the reaction Ru(CH2CHCHCH2)(PhEt)* → Ru(PhEt)* + CH2CHCHCH2* on Ru(0001) precovered with 7.5 CO per nm² (1.59 nm² cell, PhEt: ethylbenzene) was studied in RPBE//rev-vdW-DF2 (remark: a lower path may have been missed; only an estimate, as no saddle converged), where its transition-state energy referenced to the vapour-phase reactant equals 3.43 eV.